Calculated properties

Q: What does CCSD(T) (PySCF, basis: def2-TZVPD, threshold: 0.0001) give for the reaction of the F₂Si moiety of H-capped cyclo-Si₃O₃ with HF?
A: The E(products) − E(reactants) is -0.462 eV.

Task: estimate the MP2 (PySCF, basis: jun-cc-pV(Q+d)Z) result for COF2 leaving F3Si-OCF3.
Answer: E(products) − E(reactants) -0.274 eV

Task: estimate the ωB97M-V (PySCF, basis: jul-cc-pV(Q+d)Z) result for F(HO)₂Si–OSiH₃ + 2 HF.
Answer: E(products) − E(reactants) -0.150 eV

Q: What does ωB97M-V (PySCF, basis: jun-cc-pV(Q+d)Z) give for the reaction of the H₂Si moiety of H-capped cyclo-Si₄O₄ with HF?
A: The E(products) − E(reactants) is -0.403 eV.

Q: What does CCSD(T) (PySCF, basis: def2-TZVPD, threshold: 0.0001) give for CF3COF leaving F3Si-OCF2CF3?
A: The E(products) − E(reactants) is -0.152 eV.

Task: estimate the ωB97M-V (PySCF, basis: jul-cc-pV(Q+d)Z) result for F(HO)₂Si–OSiF₃ + 2 HF.
Answer: E(products) − E(reactants) -0.170 eV

Q: What does MP2 (PySCF, basis: jun-cc-pV(Q+d)Z) give for the reaction between (HO)₃Si-OSi(OH)₃ and HF?
A: The E(products) − E(reactants) is -0.082 eV.